DFT results

Sc at the symmetric (112̄1)[11̄00] tilt GB in Ru (hcp), Ru-site substitution, solute areal density 4.77 nm⁻² by r2SCAN -> shortest Sc–Ru interatomic distance 2.52 Å, net atomic charge of the Sc solute from Bader analysis 1.47 e, change in grain boundary normal expansion with respect to the clean boundary 0.10 Å